Calculated properties

DFT (PBEsol) predicts that LaCu2InO4 (P-3m1, no. 164) ((0001) in-plane biaxial strain of +3%, no out-of-plane cell relaxation) (remark: without LO-TO splitting) has a highest phonon wavenumber at q = 0 (without LO–TO splitting) of 665 1/cm. MACE-MPA-0+D3(BJ) (machine-learned potential) predicts that K2LuAlO4 (P2/m, no. 10) (remark: without LO-TO splitting) has a highest phonon wavenumber at q = 0 (without LO–TO splitting) of 577 1/cm. r2SCAN meta-GGA gives Zr2Si (I4/mcm) (remark: without LO-TO splitting) a highest phonon wavenumber at q = 0 (without LO–TO splitting) of 339 1/cm. optB88-vdW gives Mg3HgTe4 (P-43m, no. 215) (remark: without LO-TO splitting) a highest phonon wavenumber at q = 0 (without LO–TO splitting) of 281 1/cm.